First-principles data

formula  space group  functional  remark  result
La2Ni4CuSn3  P-4m2  r²SCAN  -  density 7.97 g/cm³
MgAgAu4Al2  R-3m  r²SCAN  metallic, and in good metals electrons carry most of the heat  bulk over shear modulus 6.62; longitudinal sound speed 3.51 km/s; transverse sound speed 1.25 km/s; mean sound speed 1.42 km/s; Debye temperature 165 K; minimum lattice thermal conductivity 0.51 W/(m K)
MoSb2O6  P-1  r2SCAN shifted to the HSE06 gap  -  refractive index at long wavelengths 2.36; electronic permittivity 5.57; refractive index at 589 nm 2.51; birefringence at long wavelengths 0.210; birefringence at 589 nm 0.291; onset of direct absorption at 1 per μm 2.83 eV
Pd8InSb2  Cm  r²SCAN  -  mean Bader basin volume (Pd) 17.1 Å³; mean Bader basin volume (In) 16.1 Å³; mean Bader basin volume (Sb) 17.0 Å³